{"formula": "amorphous SiO2 with 4.1 OH/nm²", "case": "reaction O-H* + Ru(dmbd)(CO)3 → O-Ru(CO)3(dmbd·H)* (Ru(dmbd)(CO)3 = tricarbonyl(2,3-dimethylbutadiene)ruthenium) at a full inhibitor layer of acetic acid (bound by AcOH + OH* → C2H3O2* + H2O; 3.4 per nm²), 1.45 nm² cell, gas at 10 Pa", "xc": "transition-state theory on ωB97M-V//r2SCAN+rVV10", "remark": "not checked against measurements; one patch of a glass that a learned potential made; the slab has a lower form; with estimated vibrations", "log10 of the site-normalised net rate (s⁻¹) at 150 °C, parallel reactions not considered": -24.2, "log10 of the site-normalised net rate (s⁻¹) at 250 °C, parallel reactions not considered": -19.7, "log10 of the site-normalised net rate (s⁻¹) at 350 °C, parallel reactions not considered": -16.6}